DFT results

VPt [P4/mmm], +1.5% biaxial strain in the (100) plane / HSE / calculated band-gap energy 0.0 eV
SnCdCu<sub>2</sub>Se<sub>3</sub>Te [Cm], -1% biaxial strain in the (010) plane / GGA-PBEsol / min. optical phonon freq. at Γ (imag. as negative) 42.23 1/cm
TiNH [F-43m] / HSE / calculated band-gap energy 1.3 eV
Fe<sub>2</sub>Sr<sub>2</sub>OSe<sub>2</sub>F<sub>2</sub> [I4/mmm] / GGA-PBEsol / net magnetic moment μ 0.9 Bohr magnetons per atom
Zr2SiPTe2 [P-4m2] / rVV10 / compression modulus 49 GPa
WCu<sub>2</sub>Br<sub>6</sub> [R-3] / rVV10 / E<sub>f</sub> -0.6 eV per atom
ZrSiC2 [P3m1], +1.2% biaxial strain in the (0001) plane / r²SCAN / calculated band-gap energy 1.2 eV
Ti<sub>3</sub>WSi<sub>4</sub> [Pmm2] / GGA-PBEsol / θ<sub>D</sub>^el 436.1 K
NaRbH<sub>2</sub>Cl<sub>4</sub> [I422] / GGA-PBEsol / min. optical phonon freq. at Γ (imag. as negative) -60.20 1/cm / average ε<sub>∞</sub> 2.645 / static refractive index n(0) averaged over directions 1.627 / Δn (n<sub>e</sub> − n<sub>o</sub>) -0.145
ZnYCdCa [P4mm] / GGA-PBEsol / ρ × λ (directional average) 13.81 10⁻¹⁶ Ω m² / product of resistivity and electron mean free path in the ab plane 11.45 10⁻¹⁶ Ω m² / c-axis resistivity–mean free path product 23.52 10⁻¹⁶ Ω m² / Poisson's ratio from the Hill-averaged bulk and shear moduli 0.261 / longitudinal sound velocity v<sub>l</sub> (polycrystalline) 4.009 km s⁻¹ / aggregate shear-wave velocity V<sub>S</sub> 2.280 km s⁻¹
zinc-blende SiGe / HSE / calculated band-gap energy 1.1 eV; vs experiment: Si0.5Ge0.5 (alloy, amorphous): optical gap = 1.45 eV (film, hydrogenated a-Si,Ge:H, about 50 at.% Ge, glow discharge, Tauc plot)
Cu<sub>4</sub>PdAs [F-43m] / PET-OMAD-S (machine-learned potential) / mean atomic volume 13 Å^3/atom
HfS2 [Pca21] / HSE / E<sub>f</sub> -1.6 eV per atom
GeO2 [Fddd] / PET-OMAD-S (machine-learned potential) / isotropic shear modulus μ (Hill approximation) 88.55 GPa / modulus of elasticity (Hill average) 227.5 GPa / highest Gamma-point phonon wavenumber of the calculated cell 790.5 1/cm / Poisson's ratio from the Hill-averaged bulk and shear moduli 0.285 / longitudinal sound velocity v<sub>l</sub> (polycrystalline) 7.299 km s⁻¹ / aggregate shear-wave velocity V<sub>S</sub> 4.004 km s⁻¹; vs experiment: GeO2 (amorphous): Poisson's ratio = 0.21; GeO2 (amorphous, vitreous): Young's modulus = 45 GPa (77 K); GeO2 (rutile structure, P42/mnm): shear modulus = 150.8 GPa (298 K, isotropic average); GeO2 (rutile, P42/mnm): longitudinal speed of sound = 8.56 km/s (293 K, Hill average of single-crystal elastic constants, ultrasonic pulse), transverse speed of sound = 4.9 km/s (298 K)
PtSeBr<sub>2</sub> [P2<sub>1</sub>/m] / DFT-LDA / electron band mass 0.47 m0
Al2Se5 [C2/m], -3% uniaxial strain along [010], other dimensions held / rVV10 (remark: without LO-TO splitting) / highest phonon wavenumber at q = 0 (without LO–TO splitting) 432 1/cm